{"compound": "Cl substituting for Si at the coincidence interface of C54 TiSi2(001) with N-terminated wurtzite AlN(000-1)", "system": "substituting on the most compressed Si site, one solute atom per 0.79 nm², matched at 4:9 surface cells, rotated by 0.1°, AlN strained by 2.5% and 1.9%, with a the shortest axis and c the longest", "method": "DFT (r2SCAN)", "remark": "not checked against measurements; an idealized interface, with no sites tried inside the AlN", "segregation energy relative to a substitutional site in bulk TiSi2 (negative = favorable segregation) [eV]": -0.22}
{"compound": "C54 TiSi2 with Zr substituted on Ti sites at the (113) twin boundary", "system": "substituted atom: Ti, distance to boundary plane: 0.5 Å, area per solute: 0.72 nm², axis convention: a < b < c", "method": "DFT (r2SCAN)", "remark": "not checked against measurements", "segregation energy relative to a substitutional site in bulk TiSi2 (negative = favorable segregation) [eV]": -0.44}